First-principles data

| Compound | System | Method | Remark | Maximum retarding force on the recoiling HfF4 fragment [eV/Å] | Δz of HfF4 at F_max [Å] | Ejection angle from the surface normal as the HfF4 clears the surface [°] | Parallel kinetic energy E∥ of HfF4 on clearing the surface [eV] | ro-vibrational KE of HfF4 upon detachment from the surface [eV] | Slab KE as the HfF4 fragment clears the surface [eV] |
|---|---|---|---|---|---|---|---|---|---|
| fluorinated monoclinic HfO2(001), with 7.6 bridging F per nm², then modified (O replaced by 2 F: 0.9 per nm²) | recoil ejection of HfF4 from the surface, kick along the outward normal to the group HfF4 as a whole with ligands that it shared with its neighbours, which has 3 Hf-O and 3 F-Hf bonds to the surface and whose Hf lies 1.70 Å below the highest atom, 1.06 nm² cell at 0 K, one trajectory after a recoil of 12.74 eV | r2SCAN molecular dynamics | may be off, as the trajectory didn't conserve energy well | 6.11 | 0.51 | 13 | 0.10 | 1.18 | 1.46 |